otherwise H-passivated Si(001)-2×1 surface with rebonded SB steps, reaction C2H2(g) → C2H2* (addition to dangling bonds; one C atom bonds to each site) at two neighbouring rebonded atoms at a step's foot (bare Si and bare Si), cell cross-section 4.73 nm² parallel to the surface by r²SCAN+rVV10 (remark: not checked against measurements; one of the step's bonds has already formed) → adsorption energy before reaction (negative if bound) -1.03 eV
OH-terminated α-cristobalite SiO2(101), 4.9 single SiOH/nm², reaction O-H* + SiMe3(NEt2) → O-SiMe2(NEt2)* + CH4 (first ligand exchange), cell cross-section 1.63 nm² parallel to the surface by ωB97M-V//r²SCAN+rVV10 with a CCSD(T) cluster correction (remark: not checked against measurements) → adsorption energy before reaction (negative if bound) -0.95 eV, reaction energy (from the separated reactants to the separated products) -1.93 eV, reaction energy (from the separated reactants to the adsorbed products, before desorption) -2.16 eV, desorption energy of the gaseous product 0.23 eV
F-terminated Si0.5Ge0.5(100)-(2×1) surface with one F per dimer atom, etch step (*Ge)(*Si)SiF2 + F2(g) → (*Si)SiF3 + *GeF (F2 breaking the Si-Ge back bond; once the site has reacted with 1 F2), initial bonded neighbors of one Si at the site: F 1.59 Å, F 1.59 Å, Si 2.34 Å, Ge 2.38 Å, 1.22 nm² slab cell by RPBE//r²SCAN+rVV10 (remark: not checked against measurements; one random arrangement of the alloy) → adsorption energy before reaction (negative if bound) 0.17 eV, reaction energy (from the separated reactants to the product) -5.85 eV, reaction energy (from the separated reactants to the product, at the best site found) -6.08 eV
4H-SiC(0001), otherwise H-terminated, reaction B(CH3)3(g) → B(CH3)2* + CH3* (dissociative adsorption) at two neighbouring top atoms (bare Si and bare Si), cell cross-section 0.98 nm² parallel to the surface by ωB97M-V//r²SCAN+rVV10 (remark: not checked against measurements; its electronic state is in doubt) → adsorption energy before reaction (negative if bound) -1.17 eV, reaction energy (from the separated reactants to the product) -3.15 eV
amorphous HfO2 slab with an areal density of 6.7 OH per nm², etch step *Hf + *OH + HBr(g) → *Hf-Br + H2O(g) (HBr turning OH into H2O), simulation cell with a 1.19 nm² cross-section parallel to the surface by r²SCAN+rVV10 (remark: not checked against measurements; one patch of a glass that a learned potential made) → adsorption energy before reaction (negative if bound) -0.54 eV, reaction energy (from the separated reactants to the separated products) -0.63 eV, reaction energy (from the separated reactants to the separated products, at the best site found) -0.74 eV, reaction energy (from the separated reactants to the adsorbed products, before desorption) -1.29 eV, desorption energy of the gaseous product 0.66 eV
bare Ge(100), with buckled dimers (p(2×2)), reaction SiMe3(NMe2) → SiMe3* + NMe2* (dissociative adsorption), cell cross-section 1.28 nm² parallel to the surface by r²SCAN+rVV10 (remark: not checked against measurements) → adsorption energy before reaction (negative if bound) -1.45 eV, reaction energy (from the separated reactants to the product) -1.45 eV